First-principles data

[RPBE on r2SCAN geometries] substitutional rhodium on an tungsten site in a-WN, sample mean, one value per site (remark: not checked against measurements; a learned potential made the glass; some hops end in hardly any well; sites were chosen for an easy hop of the host's atom): barrier to jump into a neighbouring W vacancy = 0.80 eV
[RPBE on r2SCAN geometries] substitutional rhodium on an tungsten site in a-Ru46W28N26, sample mean, one value per site (remark: not checked against measurements; a learned potential made the glass; only 2 sites gave a value; sites were chosen for an easy hop of the host's atom): barrier to jump into a neighbouring W vacancy = 0.89 eV
[RPBE on r2SCAN geometries] substitutional aluminum on an tungsten site in a-W2N, sample mean, one value per site (remark: not checked against measurements; a learned potential made the glass; some hops end in hardly any well; some hops don't start from their lowest state; sites were chosen for an easy hop of the host's atom): barrier to jump into a neighbouring W vacancy = 0.86 eV, activation energy of the vacancy hop relative to that of W itself (difference in barriers minus vacancy binding) = -0.75 eV
[r²SCAN] substitutional sodium on an tungsten site in a-W2C, sample mean, one value per site (remark: not checked against measurements; a learned potential made the glass; some hops end in hardly any well; only 2 sites gave a value; sites were chosen for an easy hop of the host's atom): barrier to jump into a neighbouring W vacancy = 0.19 eV, activation energy of the vacancy hop relative to that of W itself (difference in barriers minus vacancy binding) = -0.49 eV
[PBEsol on r2SCAN geometries] substitutional magnesium on an tungsten site in a-WN, sample mean, one value per site (remark: not checked against measurements; a learned potential made the glass; other atoms move most in some hops; some hops end in hardly any well; only 2 sites gave a value; sites were chosen for an easy hop of the host's atom): barrier to jump into a neighbouring W vacancy = 0.11 eV, activation energy of the vacancy hop relative to that of W itself (difference in barriers minus vacancy binding) = -0.78 eV
[RPBE on r2SCAN geometries] substitutional copper on an tungsten site in a-W36Si14N50, sample mean, one value per site (remark: not checked against measurements; a learned potential made the glass; the glass settled further at some sites; only 2 sites gave a value; sites were chosen for an easy hop of the host's atom): barrier to jump into a neighbouring W vacancy = 0.35 eV
[r²SCAN] substitutional tantalum on an tungsten site in a-WN, sample mean, one value per site (remark: not checked against measurements; a learned potential made the glass; sites were chosen for an easy hop of the host's atom): barrier to jump into a neighbouring W vacancy = 1.05 eV
[PBEsol on r2SCAN geometries] substitutional silicon on an tungsten site in a-W2N, sample mean, one value per site (remark: not checked against measurements; a learned potential made the glass; some hops end in hardly any well; sites were chosen for an easy hop of the host's atom): barrier to jump into a neighbouring W vacancy = 1.25 eV
[PBEsol on r2SCAN geometries] substitutional copper on an tungsten site in a-W2C, sample mean, one value per site (remark: not checked against measurements; a learned potential made the glass; some hops end in hardly any well; sites were chosen for an easy hop of the host's atom): barrier to jump into a neighbouring W vacancy = 0.24 eV
[PBEsol on r2SCAN geometries] substitutional zinc on an tungsten site in a-WN, sample mean, one value per site (remark: not checked against measurements; a learned potential made the glass; only 1 site gave a value; sites were chosen for an easy hop of the host's atom): barrier to jump into a neighbouring W vacancy = 0.08 eV
[RPBE on r2SCAN geometries] substitutional copper on an tungsten site in a-W39Si23N38, sample mean, one value per site (remark: not checked against measurements; a learned potential made the glass; sites were chosen for an easy hop of the host's atom): barrier to jump into a neighbouring W vacancy = 0.82 eV
[r²SCAN] Be on W's site in amorphous W2N, mean over sites (remark: not checked against measurements; a learned potential made the glass; some hops end in hardly any well; sites were chosen for an easy hop of the host's atom): barrier to jump into a neighbouring W vacancy = 0.89 eV